DFT-r2SCAN predicts that an Ag$_{\mathrm{Pt}}$ center in tetragonal Pt$_2$Si (1 in 16) has a substitution energy of 1.83 eV.
DFT-HSE06 gives CdZn$_5$S$_2$Se$_4$ (P3m1) a theoretical widest gap near the Fermi level of 2.379 eV and a theoretical gap between filled and empty levels of 2.379 eV.
DFT (LDA) gives the (101) surface plane of TiW$_2$ (I4/mmm) (11.9 Å film) a work function of 4.30 eV.
DFT-r2SCAN gives Te substituting for Se in MgPbSSe (P2/m) (1 in 8) a lattice constant a of 7.008 Å, a lattice constant b of 4.037 Å, a lattice constant c of 7.166 Å, a mean distance from the doped site to its 6 nearest neighbours of 2.996 Å and a change in volume per atom of 1.822 %.
PBEsol+U predicts that the (10-10) surface of 2H-CuAlO2 (P63/mmc) (7.4 Å film) has an electron affinity of 3.45 eV.
BEEF-vdW gives Ta$_2$CN (P-6m2) a density of states within about 0.2 eV of the Fermi level of 0.521 states/eV per atom and a mean Fermi velocity of 3.849 10⁵ m/s.
DFT-r2SCAN gives a Ta$_{\mathrm{Hf}}$[0] center in HfTaSe$_3$Te (P3m1) (24-atom cell) a density of states within about 0.4 eV of the Fermi level of 0.432 states/eV per atom.
DFT-HSE06 predicts that a S$_{\mathrm{i}}$[0] center in Rb$_2$Zn$_2$OS$_2$ (C2/m) (28-atom cell, from the pure elements) has a defect formation energy of 1.39 eV.
DFT-PBEsol gives a Sn$_{\mathrm{Ga}}$ center in Mn$_2$Ir$_2$Co$_2$GaSi (P-4m2) (1 in 4) a density of states within about 0.4 eV of the Fermi level of 0.410 states/eV per atom, a spin polarisation near the Fermi level of 69.29 %, a net spin moment of the cell of 37.02 μB and a largest spin moment on one atom of 3.342 μB.
DFT-PBEsol predicts that the (10-10) surface plane of ReO$_3$ (P6/mmm) (6.2 Å film) has a work function of 6.36 eV. In experiments on ReO3 (Pm-3m), the work function is 6.75 eV (film, polycrystalline).
vdW-DF2 gives TiMoTe$_4$ (P-3m1) a density of states within about 0.4 eV of the Fermi level of 0.376 states/eV per atom.
DFT-HSE06 gives Ti$_2$TaSi$_4$Ge$_2$ (C2) a theoretical band gap of 0.00 eV.